- BaSrAgBi (F-43m), -1% biaxial strain parallel to (111): PBEsol mean atomic volume 33 Å³ per atom